Ba3Lu2O5Cl2 in I4/mmm; DD-r2SCANH with spin-orbit coupling; calculated bandgap: 6.25 eV